## In₂SeS in P3̄m1, ordering with P3m1 symmetry, 0% of pairs unlike
r2SCAN+D3(BJ)-ATM results
energy relative to the P-6m2 order with 33% unlike pairs: -0.591 meV/atom

## Al₂SeS in P3m1, ordering with P3m1 symmetry, 33% of pairs unlike
rSCAN results
remark: doubtful: it includes the strain energy of another functional's geometry
energy relative to the P-6m2 order with 33% unlike pairs: 0.200 meV/atom

## Ga₂SeS in P6̄m2, ordering with P6̄m2 symmetry, 0% of pairs unlike
r²SCAN results
remark: doubtful: it includes the strain energy of another functional's geometry
energy relative to the P-6m2 order with 33% unlike pairs: 0.082 meV/atom